Calculated properties

- Cs3K2HgF9 [P-3m1]: HSE06 hybrid DFT theoretical minimum direct band gap 1.13 eV, theoretical band gap with SOC 1.09 eV